Simulation summary

With HISS, we obtain for the chlorine-on-oxygen substitutional defect in Ga2O3 (amorphous) (at an O site originally bonded to Ga at 1.86 Å, Ga at 1.86 Å, Ga at 1.89 Å, Fermi level at the conduction band minimum, against ½Cl2 and ½O2) (remark: a learned potential made the glass; not checked against measurements; one site in one model; may include the glass's own relaxation; includes a lasting rearrangement of the glass) an E^f (q = +1) of 4.38 eV and an E^f (q = -1) of 3.58 eV.
Calculations on Sc on Al's site at the antiphase boundary on (110) in IrAl [Pm-3m] (with a shift of 1/2[1-11], after sliding sideways from the ideal structure) with PBEsol on r2SCAN geometries (remark: not checked against measurements) yield a segregation energy at the site closest to the fault plane (negative = bound) of 0.117 eV.
Calculations on an O atom (neighbours Zn at 1.98 Å (which has 4 O), Ga at 2.13 Å (4 O), In at 2.17 Å (5 O), In at 2.25 Å (5 O); 2.69 Å from the defect) at an O vacancy (charge +1; the missing O was bonded to 2 Ga and 1 Zn; nearest metals Ga at 1.8 Å, Zn at 2.1 Å, Ga at 2.5 Å, In at 3.4 Å and In at 3.7 Å) in reduced-density amorphous InGaZnO4 (ρ = 5.24 g cm⁻³) with DFT-r2SCAN (remark: not checked against measurements; a learned potential made the glass; this form is never the stable one in HSE06) yield an isotropic hyperfine interaction constant of the ¹⁷O nucleus of -71.0 MHz, a principal ¹⁷O hyperfine coupling constant of smallest magnitude of -60.5 MHz, an oxygen-17 principal hyperfine parameter A of intermediate magnitude of -60.8 MHz and a largest-magnitude principal component of the oxygen-17 hyperfine interaction of -91.9 MHz.
Calculations on the reaction butanal → C4H7O* + H* (as an enolate) on model native oxide of Mo: a-MoO3, 4.1 OH nm⁻² (1.46 nm² cell) with rev-vdW-DF2//r2SCAN+rVV10 (remark: r2SCAN+rVV10 missed its lab check on barriers; one patch of a glass that a learned potential made) yield an activation barrier from the adsorbed state of 1.33 eV and a ΔETS (vs. separated reactants) of 0.35 eV.